Calculated properties

With GGA-PBE, we obtain for NaO (space group Immm, #71) (under biaxial strain of -2.4% in the (010) plane) a lowest optical phonon at the zone centre (negative if imaginary) of 204.1 cm⁻¹, a mean electronic relative permittivity of 2.392 and a long-wavelength refractive index (mean over directions) of 1.546.